First-principles data

- amorphous SiO2 with 4.1 OH per nm², band of the Si-O stretch of OH bonded to Hf and Si (one mode per cell) at the reacting site after the step O-H* + (O)2Hf(NEtMe)2* → (O)3Hf(NEtMe)* + HNEtMe (earlier: Hf(NEtMe)4 binds at O-H and loses NEtMe as HNEtMe, then the grafted group loses NEtMe as HNEtMe to another O-H), 1.5 nm² cell: r²SCAN+rVV10 (remark: such values missed their lab check in r2SCAN+rVV10; one small patch, and a learned potential made the glass; the product may have lower forms) harmonic frequency 862 1/cm, harmonic band position after H → D exchange 869 1/cm
- ferroelectric orthorhombic HfO₂, C-for-O substitution neighboring a Zr-for-Hf substitution, charge -2, at a 4-fold site of O, C1 symmetry, local vibrational mode: the only one: RPBE at r²SCAN's lattice (remark: its lab check passed, but had no case like this) harmonic vibrational frequency 859 1/cm
- OH-terminated α-Al₂O₃(0001) with 15.3 bridging OH nm⁻², band of the Mo-O stretch of O bonded to two Al and Mo (mixed with the Al-O stretch of OH bonded to two Al; Al-O stretch of O bonded to two Al and Mo; one mode per cell) at the reacting site after the step O-H* + MoOCl4 → O-MoOCl3* + HCl, computational cell 1.4 nm² in area: GGA-PBEsol (remark: such values missed their lab check in r2SCAN+rVV10; the product may have lower forms; less sure, as it couples to atoms that were held) harmonic frequency 732 1/cm
- clean Rh(111) surface, band of the bend of SiH bonded to three Rh (2 modes per cell) at the reacting site after the step SiH2Cl* → SiH2* + Cl* (earlier: SiH2Cl2 dissociates at its bond to Cl), computational cell 1.0 nm² in area: r²SCAN+rVV10 (remark: such values missed their lab check in r2SCAN+rVV10; the product may have lower forms) intensity-weighted average harmonic wavenumber 499 1/cm, harmonic band position after H → D exchange 363 1/cm
- 4H-SiC [P6₃mc], antisite C on the Si sublattice neighboring antisite Si on the C sublattice, 4H polytype, charge +1, Cs symmetry, local vibrational mode: the 5th highest of 5, mostly of atoms other than the defect's C and Si, in a phonon gap: r²SCAN (remark: its lab check passed, but had no case like this) harmonic vibrational frequency 685 1/cm, harmonic wavenumber for ²⁸Si → ³⁰Si isotopic substitution at the Si atom of the defect 684 1/cm
- β-Si₃N₄(0001) (NH₂: 6.0 nm⁻², NH: 6.0 nm⁻²), band of the antisymmetric N-H stretch of NH2 bonded to Hf (2 modes per cell) at the reacting site after the step N-Hf(NH2)(NMe2)2* + NH3 → N-Hf(NH2)2(NMe2)* + HNMe2 (earlier: Hf(NMe2)4 binds at N-H and loses NMe2 as HNMe2, then NH3 replaces the grafted group's NMe2 with NH2, releasing HNMe2), computational cell 1.5 nm² in area: rev-vdW-DF2 (remark: such values missed their lab check in r2SCAN+rVV10; the product may have lower forms) intensity-weighted average harmonic wavenumber 3482 1/cm
- ZB GaAs, C-for-As substitution neighboring a Sn-for-Ga substitution, charge 0, C3v symmetry, local vibrational mode: the 2nd highest of 2, mainly a stretch of Sn-C: HSE06 at r²SCAN's lattice harmonic wavenumber for a supercell of 64 lattice sites with single-k-point sampling 537 1/cm
- pristine GaN(101̄0), band of the symmetric Si-C stretch of CH3 bonded to Si (one mode per cell) at the reacting site after the step SiMe3(NMe2) → SiMe3* + NMe2*, computational cell 1.0 nm² in area: GGA-PBEsol (remark: the product may have lower forms) harmonic frequency 604 1/cm